According to r2SCAN+rVV10, TlRb2CsAt4 (001) (Pmm2) (remark: perhaps lowered by a distortion) has a surface energy of 0.17 J/m². According to r²SCAN, VBO4 (112) (I-4) has a surface energy of 0.32 J/m². According to r²SCAN, Zn2SiO4 (112) (P4122) has a surface energy of 1.31 J/m². According to r²SCAN, cubic AlLaO3 (110) (Pm-3m) (remark: may be polar) has a surface energy of 4.56 J/m². At the r²SCAN level, Al4PtRh3 (100) (P4/mmm) shows a surface energy of 1.94 J/m². At the r²SCAN level, GaMn2C (10-12) (P63/mmc) shows a surface energy of 1.52 J/m². At the r²SCAN level, Ga6CdGeAs8 (100) (F-43m) shows a surface energy of 0.80 J/m². According to r2SCAN+rVV10, ordered CdSb0.5As0.5 (111) (Pca21) has a surface energy of 0.59 J/m². According to r²SCAN, the (02-21) surface of Sr2Mg3ZnP4 (P-3m1) has a surface energy of 0.58 J/m². According to r2SCAN+U, the (100) surface of spinel MnFe2O4 (Fd-3m) has a surface energy of 1.29 J/m². At the r2SCAN+rVV10 level, Mg2BO4H (001) (Pna21) shows a surface energy of 1.11 J/m². According to r²SCAN, SnInMn4MoNb (110) (P4/mmm) has a surface energy of 1.54 J/m². At the r²SCAN level, Fe4LiN4 (013) (P21/m) shows a surface energy of 1.01 J/m². According to r2SCAN+rVV10, BO (210) (Pnnm) has a surface energy of 0.31 J/m². According to r²SCAN, Co2Pa (110) (I41/amd) (remark: perhaps lowered by a distortion) has a surface energy of 1.24 J/m². At the r²SCAN level, the (112) surface of Nb2Tc (I4/mmm) shows a surface energy of 2.90 J/m². According to r²SCAN, AlMn3 (221) (Pm-3m) has a surface energy of 1.77 J/m². According to r2SCAN+rVV10, chalcopyrite SnZnAs2 (100) has a surface energy of 0.84 J/m². According to r²SCAN, Pt2Mn (102) (P4/mmm) has a surface energy of 1.89 J/m². According to r²SCAN, Fe6Mn (10-10) (P-6m2) has a surface energy of 2.08 J/m². At the r²SCAN level, C15 Ni2Ca (311) (Fd-3m) shows a surface energy of 1.24 J/m². According to r²SCAN, ordered Zr0.5Ti0.5Mn2 (12-32) (R3m) has a surface energy of 2.01 J/m². According to r²SCAN, Tc3Li6N6HF2 (10-14) (P63/mcm) has a surface energy of 1.43 J/m². According to r²SCAN, the (001) surface of Zr5Os3C (P4/mmm) has a surface energy of 2.07 J/m².